| crystal | symmetry | case | theory | remark | E_surf [J m-2] |
|---|---|---|---|---|---|
| cubic Ag1 Te2 | Pa3̄, cubic | (100) slab | r²SCAN+rVV10 | - | 0.34 |
| AgHgF4 | I4/mcm | (100) surface | r2SCAN meta-GGA | - | 0.39 |
| pavonite (AgBi₃S₅) | - | (110) slab | r²SCAN+rVV10 | - | 0.54 |
| monoclinic Ag16 Cd8 Ge1 S32 Si7 | Cm, monoclinic | (311̄) slab | r2SCAN meta-GGA | perhaps lowered by a distortion | 0.48 |
| rhombohedral N2 Y1 Zr1 | R3̄m, rhombohedral | (101̄4) slab | r2SCAN meta-GGA | - | 1.35 |
| tetragonal Ta2 W1 | I4/mmm, tetragonal | (102) slab | r2SCAN meta-GGA | - | 3.07 |
| hexagonal As1 Pt1 Y1 | P6₃/mmc, hexagonal | (0001) slab | r²SCAN+rVV10 | - | 1.66 |
| hexagonal Ga5 S21 Y9 | P6₃, hexagonal | (101̄1) slab | r2SCAN meta-GGA | perhaps lowered by a distortion | 0.78 |
| monoclinic O6 Ru1 Y2 | P2₁/c, monoclinic | (011) slab | r²SCAN+rVV10 | - | 0.97 |
| monoclinic Lu15 O16 Sc1 Se8 | Cm, monoclinic | (130) slab | r2SCAN meta-GGA | - | 0.89 |
| monoclinic Ag1 Sb3 Sn2 | Cc, monoclinic | (001) slab | r²SCAN+rVV10 | - | 0.54 |
| YFe4Si2 | Pnnm | (121) surface | r2SCAN meta-GGA | - | 1.97 |
| cubic B1 Ir6 Y2 | Fm3̄m, cubic | (110) slab | r2SCAN meta-GGA | - | 2.41 |
| orthorhombic C1 Fe2 Gd1 Si1 | Cmcm, orthorhombic | (001) slab | r2SCAN meta-GGA | - | 2.36 |
| m-Ag₂Mo₂O₇ | - | (102̄) slab | r2SCAN meta-GGA | - | 0.36 |
| monoclinic Cd7 Hg8 O16 Pt1 | C2/m, monoclinic | (120) slab | r2SCAN meta-GGA | - | 0.52 |
| Y8C5 | C2/m | (31-2) surface | r2SCAN meta-GGA | - | 0.92 |
| Ga2TeS2 | I41md | (110) surface | r2SCAN meta-GGA | - | 0.51 |
| CoIr4 | I4/m | (312) surface | r2SCAN meta-GGA | - | 2.92 |
| tetragonal Er1 Ga2 Sm2 | P4/mbm, tetragonal | (100) slab | r2SCAN meta-GGA | - | 1.29 |
| Ni2CrS4 | Imma | (110) surface | r2SCAN meta-GGA | - | 0.68 |
| tetragonal Ag7 Ba8 F8 K1 Te8 | I4̄m2, tetragonal | (110) slab | r²SCAN+rVV10 | - | 0.69 |
| rhombohedral ordered GeTe₀.₈₇₅Se₀.₁₂₅ | R3m, rhombohedral | (011̄2) slab | r²SCAN+D4 | - | 0.36 |
| spinel Y₂CdSe₄ | Fd3̄m, cubic | (310) slab | r2SCAN meta-GGA | - | 0.63 |